{"compound": "ordered Mg0.5Zn0.5O", "space_group": "P3m1, No. 156", "system": "biaxially strained by +1.5% in the (0001) plane", "method": "GGA-PBEsol", "c33 [GPa]": 133.2, "c44 [GPa]": 48.11, "total energy per atom referenced to zero strain [meV atom⁻¹]": 2.777, "mean in-plane stress σ∥ (positive = tensile) [GPa]": 2.675, "Voigt-Reuss-Hill Poisson ratio ν_VRH": 0.349, "speed of sound (longitudinal, polycrystalline) [km s⁻¹]": 6.471}
{"compound": "AlBNP", "space_group": "P3m1", "method": "GGA-PBEsol", "c33 [GPa]": 393.5, "c44 [GPa]": 78.26, "Voigt-Reuss-Hill Poisson ratio ν_VRH": 0.226, "speed of sound (longitudinal, polycrystalline) [km s⁻¹]": 10.39, "transverse wave speed cT in a polycrystalline solid [km s⁻¹]": 6.180, "Debye temperature from elastic constants [K]": 904.2}
{"compound": "SiC", "space_group": "P3m1, No. 156", "system": "biaxially strained by -0.75% in the (0001) plane", "experiment": "unstrained SiC (phase not stated): Poisson's ratio = 0.19 (bulk value), longitudinal speed of sound = 12000 m/s (ceramic, sintered)", "method": "GGA-PBEsol", "c33 [GPa]": 513.5, "c44 [GPa]": 128.8, "total energy per atom referenced to zero strain [meV atom⁻¹]": 2.265, "mean in-plane stress σ∥ (positive = tensile) [GPa]": -4.293, "Voigt-Reuss-Hill Poisson ratio ν_VRH": 0.191, "speed of sound (longitudinal, polycrystalline) [km s⁻¹]": 11.86}
{"compound": "ordered ZnSe0.5Te0.5", "space_group": "P-4m2, No. 115", "method": "GGA-PBEsol", "c33 [GPa]": 76.65, "c44 [GPa]": 34.42, "Voigt-Reuss-Hill Poisson ratio ν_VRH": 0.303, "speed of sound (longitudinal, polycrystalline) [km s⁻¹]": 4.040, "transverse wave speed cT in a polycrystalline solid [km s⁻¹]": 2.147, "Debye temperature from elastic constants [K]": 243.8}